| Formula | Symmetry | Case | Theory | Remark | ΔE_sub [eV] |
|---|---|---|---|---|---|
| LiInSi2O6 clinopyroxene | - | Zn_In, substituted fraction x = 1/4 | r²SCAN+rVV10 | - | 2.90 |
| Mo3Al8 | C2/m, No. 12 | Au_Al (site 4 of 4), substituted fraction x = 1/24 | TM | doubtful: it includes the strain energy of another functional's geometry | 1.59 |
| tetragonal tungstic oxide | P4/ncc, No. 130 | Au_W, substituted fraction x = 1/8 | r2SCAN | - | 13.08 |
| Zn4S2SeTe | P-4m2 | O substituting for S, 1 in 8 | SevenNet-0+D3(BJ) (machine-learned potential) | - | -0.28 |